First-principles data

In4As3P [Pmm2, orthorhombic], phosphorus antisite on the indium site, site 1a at 0 0 0; hybrid DFT (HSE06); trap level E_t − E_v (+2/+1): 0.62 eV; trap depth E_c − E_t (+2/+1): 0.02 eV; trap level E_t − E_v (+1/0): 0.64 eV; donor ionization energy (+1/0): 0.00 eV
CdZnSe2 (001) [P-4m2, tetragonal], terminated by half a layer of Cd over Se; r2SCAN+rVV10; azimuthally averaged tensile surface stress: 0.1 N/m